With r2SCAN meta-GGA, we obtain for a neutral vacant Zr site (VZr) in Zr5Al4 (P6_3/mcm) (4d site at (1/3, 2/3, 0), Zr-rich limit) (remark: ends as Al on Zr's site, 4.9 Å from a vacancy of Al) a ΔE_f of 1.67 eV.
With r²SCAN+U, we obtain for BiNiIrO6 (P42nm) a principal component of the electric field gradient at the iridium site of 19.5 ×10²¹ V/m², an electric field gradient asymmetry η at the iridium nucleus of 0.22, an absolute value of eQV_zz/h at the iridium nucleus of 385 MHz and a highest-frequency Ir NQR line of 194 MHz.
Calculations on La3AuGe2 (Pnma) with r2SCAN meta-GGA yield a principal component of the electric field gradient at the gold site of 37.7 ×10²¹ V/m², an electric field gradient asymmetry η at the gold nucleus of 0.11, an absolute value of eQV_zz/h at the gold nucleus of 499 MHz and a highest-frequency Au NQR line of 250 MHz.
Calculations on bismuth oxychloride (001)/Ba2Bi2O5 (100) with r²SCAN+rVV10 with HSE06 band edges (remark: this method missed its lab check) yield a conduction band discontinuity ΔE_c (positive if higher in BiOCl) of -0.39 eV.
Calculations on VCrPt2 (Cmmm) with r2SCAN meta-GGA yield a principal component of the electric field gradient at the platinum site of 3.54 ×10²¹ V/m² and an electric field gradient asymmetry η at the platinum nucleus of 0.04.
Calculations on Mg2Al2Te2Se3 (P-3m1) with r²SCAN+SOC yield an intrinsic carrier conc. (T = 900 K) of 2.9e+14 cm^-3.
With r²SCAN+rVV10, we obtain for AuAsTe (P-1) a light transmittance τ_v of a 10 nm layer of 29 %.
Calculations on Hf2Fe5GeB2 (P4/mbm) with r²SCAN+SOC yield a magnetic anisotropy energy density of 0.57 MJ/m³, an anisotropy energy E_ani of 0.083 meV per magnetic atom, a μ₀H_K of 5.7 T, a dimensionless magnetic hardness (κ) of 3.37 and a theoretical maximum energy product of 13 kJ/m³.